DFT results

Formula & Space group & Functional & Remark & Mixing energy relative to CdZrNi$_2$In and AlZrNi$_2$In in the Cmmm structure [meV/atom] \\
\hline
AlCdZr2Ni4In2 & Amm2 & PBEsol & doubtful: the cell and its end members may not have kept one structure & 2.405 \\